(La, Ta) co-doped monoclinic ZrO2 (P21/c) with 6.25% La and 6.25% Ta on the cation sites, in-plane cell vectors of the polar phase's (001) plane scaled by +2% biaxial strain, own orientation of lowest energy, one special quasi-random Zr28La2Ta2O64 cell; r2SCAN+rVV10; average Bader charge of O: -1.33 e